Computed values

Cp adsorbed on Si-terminated NiSi2(111) precovered with 15.6 Si per nm², A = 1.15 nm²
functional: rev-vdW-DF2
shortest C-Si distance (adsorbate C, surface Si): 1.95 Å
longest C–C bond in the adsorbed species: 1.48 Å